Computed values

DFT (PBEsol) predicts that Ba2BeN2 [I4/mmm] (-1.5% uniaxial strain along [100]) (remark: doubtful) has an average high-frequency dielectric constant of 6.781 and a long-wavelength index of refraction (isotropic average) of 2.604. r2SCAN meta-GGA predicts that AgZnVS4 [I-4] has a harmonic mean of the directional hole effective masses of 0.862 m₀, a Voigt–Reuss–Hill shear modulus of 13.30 GPa, a Hill-averaged Young's modulus of 35.32 GPa, an elastic tensor component C$_{11}$ of 45.87 GPa, an elastic tensor component C$_{12}$ of 20.72 GPa and an elastic tensor component C$_{13}$ of 31.06 GPa.